Calculated properties

At the r²SCAN+rVV10 and r²SCAN level, Ca2 Sb2 Zn1 (Cmc21) shows a stiffness matrix element C44 of 19.0 GPa, a stiffness matrix element C55 of 34.6 GPa and a stiffness matrix element C66 of 40.8 GPa.
At the r²SCAN level, Ag4 S1 Se1 (P4mm) shows a stiffness matrix element C11 of 64.0 GPa, a stiffness matrix element C12 of 21.1 GPa, a stiffness matrix element C13 of 13.5 GPa, a stiffness matrix element C33 of 26.2 GPa, a stiffness matrix element C44 of 2.6 GPa and a stiffness matrix element C66 of 29.2 GPa.
According to r²SCAN+rVV10 and r²SCAN, Al1 Ba2 Bi1 Te5 (Cmc21) has a stiffness matrix element C44 of 11.2 GPa, a stiffness matrix element C55 of 31.8 GPa and a stiffness matrix element C66 of 19.5 GPa.
At the r²SCAN level, Be1 S1 (P63mc) shows a stiffness matrix element C11 of 197 GPa, a stiffness matrix element C12 of 56.4 GPa, a stiffness matrix element C13 of 39.1 GPa, a stiffness matrix element C33 of 215 GPa and a stiffness matrix element C44 of 62.2 GPa.
At the r²SCAN level, O9 P3 Sc1 (Cc) shows a stiffness matrix element C11 of 116 GPa, a stiffness matrix element C12 of 28.0 GPa, a stiffness matrix element C13 of 13.6 GPa, a stiffness matrix element C22 of 101 GPa, a stiffness matrix element C23 of 30.9 GPa and a stiffness matrix element C33 of 76.0 GPa.
According to r²SCAN, Ca1 O6 Pt1 Te1 (P312) has a stiffness matrix element C11 of 259 GPa, a stiffness matrix element C12 of 125 GPa, a stiffness matrix element C13 of 67.4 GPa, a stiffness matrix element C33 of 115 GPa, a stiffness matrix element C44 of 49.9 GPa and a stiffness matrix element C15 of -8.3 GPa.
At the r²SCAN level, Zn2PtO4 (P4322) shows a stiffness matrix element C11 of 259 GPa, a stiffness matrix element C12 of 131 GPa, a stiffness matrix element C13 of 148 GPa, a stiffness matrix element C33 of 243 GPa, a stiffness matrix element C44 of 68.6 GPa and a stiffness matrix element C66 of 50.5 GPa.
At the r²SCAN level, Ag1 In1 Mg2 S4 (Cm) shows a stiffness matrix element C11 of 78.8 GPa, a stiffness matrix element C12 of 42.0 GPa, a stiffness matrix element C13 of 41.9 GPa, a stiffness matrix element C22 of 84.6 GPa, a stiffness matrix element C23 of 45.8 GPa and a stiffness matrix element C33 of 77.6 GPa.
At the r²SCAN+rVV10 and r²SCAN level, Al1 Ga3 Se4 (P63mc) shows a stiffness matrix element C11 of 103 GPa, a stiffness matrix element C12 of 27.8 GPa, a stiffness matrix element C13 of 9.9 GPa, a stiffness matrix element C33 of 33.1 GPa and a stiffness matrix element C44 of 8.9 GPa.
According to r²SCAN, Ca1 N1 Nb1 O2 (Pmc21) has a stiffness matrix element C44 of 55.7 GPa, a stiffness matrix element C55 of 101 GPa and a stiffness matrix element C66 of 95.2 GPa.
According to r²SCAN+U and PBEsol+U, Co3 Mn1 Se4 (P-43m) has a stiffness matrix element C11 of 57.5 GPa, a stiffness matrix element C12 of 18.4 GPa and a stiffness matrix element C44 of 21.3 GPa.
According to r²SCAN, Cd1 Mg1 O2 (I-42d) has a stiffness matrix element C11 of 142 GPa, a stiffness matrix element C12 of 108 GPa, a stiffness matrix element C13 of 106 GPa, a stiffness matrix element C33 of 124 GPa, a stiffness matrix element C44 of 54.3 GPa and a stiffness matrix element C66 of 50.4 GPa.
According to r²SCAN+rVV10 and r²SCAN, C8H20BNaO4 (P21212) has a stiffness matrix element C44 of 3.6 GPa, a stiffness matrix element C55 of 3.6 GPa and a stiffness matrix element C66 of 1.2 GPa.
At the r²SCAN level, chalcopyrite GaAlAs2 (I-42d) shows a stiffness matrix element C11 of 117 GPa, a stiffness matrix element C12 of 53.1 GPa, a stiffness matrix element C13 of 53.2 GPa, a stiffness matrix element C33 of 117 GPa, a stiffness matrix element C44 of 59.1 GPa and a stiffness matrix element C66 of 58.9 GPa.
At the r²SCAN+rVV10 and r²SCAN level, SrHgGeSe4 (Ama2) shows a stiffness matrix element C44 of 25.2 GPa, a stiffness matrix element C55 of 16.6 GPa and a stiffness matrix element C66 of 12.0 GPa.
At the r²SCAN+rVV10 and r²SCAN level, Ga2 Se1 Te2 (Cc) shows a stiffness matrix element C44 of 20.9 GPa, a stiffness matrix element C55 of 18.9 GPa, a stiffness matrix element C66 of 13.0 GPa, a stiffness matrix element C15 of 0.8 GPa, a stiffness matrix element C25 of -1.0 GPa and a stiffness matrix element C35 of 2.8 GPa.